Q: What does SevenNet-l3i5+D3(BJ) (machine-learned potential) give for hexagonal InGaSSe [P-6m2]?
A: The formation energy from the elements is -0.58 eV/atom.

Q: What does PBE+D3(BJ) give for trigonal NaGe2 [P-3m1]?
A: The formation energy from the elements is -0.05 eV/atom.

Q: What does PBE give for tetragonal Pb2SnTiO6 [P4/mmm]?
A: The formation energy from the elements is -1.82 eV/atom.

Experimentally, ZrSiO4 (zircon, I41/amd) has a formation enthalpy of -2033.4 kJ/mol.
Q: What does SevenNet-0 (machine-learned potential) give for ZrSiO4 [P-421m]?
A: The formation energy from the elements is -2.84 eV/atom.

Task: estimate the BLYP result for orthorhombic ordered TaGe0.5Si1.5 [Amm2].
Answer: formation energy from the elements 0.00 eV/atom

Q: What does LDA give for hexagonal K5CuSe3 [P-62m] (remark: doubtful: it includes the strain energy of another functional's geometry)?
A: The formation energy from the elements is -0.85 eV/atom.

When NiS (phase not stated) is measured, the formation enthalpy is -20.4 kcal/mol (291 K, precipitated solid).
Q: What does r²SCAN+rVV10 give for NiS [P4/nmm] (remark: doubtful: it includes the strain energy of another functional's geometry)?
A: The formation energy from the elements is -0.40 eV/atom.

Task: estimate the PBE+U result for monoclinic YLu3Fe4O12 [Pm].
Answer: formation energy from the elements -2.91 eV/atom

Q: What does MACE-MPA-0 (machine-learned potential) give for tetragonal LiAlHf2O6 [P4/mmm]?
A: The formation energy from the elements is -2.51 eV/atom.

Q: What does SCAN give for InScN2 [P4/mmm]?
A: The formation energy from the elements is -1.01 eV/atom.

Task: estimate the PBE result for TiV2Ni9 [R-3m].
Answer: formation energy from the elements -0.30 eV/atom

Q: What does MACE-MPA-0 (machine-learned potential) give for monoclinic Mg5CuO6 [C2/m]?
A: The formation energy from the elements is -2.42 eV/atom.

Q: What does PBE give for hexagonal Hf3Si3N8 [P-6]?
A: The formation energy from the elements is -1.29 eV/atom.

Task: estimate the PBE result for HfZrNb2O8 [Pm].
Answer: formation energy from the elements -2.89 eV/atom

Q: What does PBE give for orthorhombic BaSrZr2O6 [Cmmm]?
A: The formation energy from the elements is -3.28 eV/atom.

Task: estimate the MACE-MPA-0 (machine-learned potential) result for trigonal K2PbHfO4 [P-3m1].
Answer: formation energy from the elements -1.70 eV/atom

Task: estimate the PBEsol result for orthorhombic Cd3SSeTe [Imm2].
Answer: formation energy from the elements -0.50 eV/atom

Task: estimate the PBEsol result for AlBN2 [C2/m] (remark: doubtful: it includes the strain energy of another functional's geometry).
Answer: formation energy from the elements -0.88 eV/atom

Q: What does PBEsol give for GaAlN2 [R3m] (R3m order with 38% unlike pairs)?
A: The formation energy from the elements is -1.01 eV/atom.

Q: What does LDA give for monoclinic PtPdSe4 [P2/m] (remark: doubtful: it includes the strain energy of another functional's geometry)?
A: The formation energy from the elements is -0.36 eV/atom.

Task: estimate the PBE+D3(BJ) result for monoclinic AuScCl4 [C2/m].
Answer: formation energy from the elements -1.40 eV/atom

Q: What does PBE give for orthorhombic Ti3TaAl8 [Imm2] (remark: doubtful: it includes the strain energy of another functional's geometry)?
A: The formation energy from the elements is -0.39 eV/atom.

Q: What does rSCAN give for cubic BaSrHf2O6 [Fm-3m] (remark: doubtful: it includes the strain energy of another functional's geometry)?
A: The formation energy from the elements is -3.73 eV/atom.

Task: estimate the PBE result for trigonal PdPtSbNa [P3m1].
Answer: formation energy from the elements -0.18 eV/atom